compound; space group; theory; color coordinate L*; a* value; b*; metric chroma C*ab
Ti6GaAs2; P-62m; r2SCAN meta-GGA; 74; 14; -1; 14
Sc3Rh2PtGa3; P-62m; r2SCAN meta-GGA; 75; -3; -2; 4